Task: estimate the r2SCAN meta-GGA result for Ag₃Ti (P6₃/mmc) (under biaxial strain of -1% in the (0001) plane).
Answer: electronic DOS in a window of about ±0.2 eV centered on the Fermi energy 0.730 states/eV per atom, spin polarisation in the vicinity of the Fermi level 40.01 % and maximum atom-resolved spin moment 1.246 μB

Task: estimate the PET-OMAD-S (machine-learned potential) result for In4Ga2P3As3 (P3m1).
Answer: volume 25.0 Å3/atom

Q: What does DFT (PBEsol) give for Mg₆O₇Zn (Immm)?
A: The lowest optical phonon frequency at Γ (imaginary shown as negative) is 121.2 cm-1, the mean electronic dielectric constant ε∞ is 3.424, the κl,avg (300 K) is 19.16 W/m·K, the isotropic average of the lattice thermal conductivity tensor at 300 K in the absence of isotopic disorder is 20.08 W/m·K and the directionally averaged long-wavelength refractive index is 1.851.

Task: estimate the r2SCAN+SOC result for F₆LiP (Fm3̄m).
Answer: volume 11.9 Å3/atom

Q: What does r2SCAN meta-GGA give for GeLi₂SeTe (P2₁/m)?
A: The ρ is 4.108 g/cm^3, the average distance from each atom to its closest neighbor is 2.570 Å, the lattice constant a is 6.067 Å, the unit-cell parameter b is 4.007 Å, the β angle of the conventional unit cell is 103.2 degrees and the Li-site bond distance averaged over the first neighbor shell is 2.782 Å.

Q: What does OFR2 give for FeRuB2 (Imm2)?
A: The electronic DOS in a window of about ±0.2 eV centered on the Fermi energy is 0.442 states/eV per atom and the average electron speed at the Fermi level is 3.996 10⁵ m/s.

Task: estimate the r2SCAN+SOC result for Co3AgC (Pm-3m).
Answer: electronic DOS in a window of about ±0.2 eV centered on the Fermi energy 0.389 states/eV per atom, maximum atom-resolved spin moment 1.601 μB and maximum on-site orbital magnetic moment (absolute value) 0.089 μB

Task: estimate the SOGGA11 result for CuRhTa₆W₄ (I4/mmm).
Answer: electronic DOS in a window of about ±0.4 eV centered on the Fermi energy 0.749 states/eV per atom

Q: What does PET-OMAD-S (machine-learned potential) give for CsLiTe (P4/nmm)?
A: The lowest optical phonon frequency at Γ (imaginary shown as negative) is 46.07 cm-1, the κl,avg (300 K) is 0.952 W/m·K, the κ_lat ⊥ c at 300 K is 1.181 W/m·K, the phonon thermal conductivity along the c-axis at 300 K is 0.495 W/m·K and the isotropic average of the lattice thermal conductivity tensor at 300 K in the absence of isotopic disorder is 0.963 W/m·K.

Q: What does rev-vdW-DF2 give for Re₄S₄SeTe₃ (R3m) (under biaxial strain of -0.5% in the (0001) plane)?
A: The volume is 21.0 Å3/atom.

Task: estimate the r2SCAN meta-GGA result for CLaRh₂Si₂ (I4/mmm).
Answer: lowest optical phonon frequency at Γ (imaginary shown as negative) 99.06 cm-1

Task: estimate the PET-OMAD-S (machine-learned potential) result for GeMg₂O₆Si (R3).
Answer: arithmetic mean of the Voigt and Reuss shear moduli 107.6 GPa, E_Hill 270.1 GPa, frequency of the highest optical mode at Γ in the computed cell 726.1 cm-1, polycrystalline Poisson's ratio ν (Hill average) 0.255, longitudinal sound speed in the polycrystalline material 8.651 km/s and transverse sound velocity vt of the polycrystalline aggregate 4.959 km/s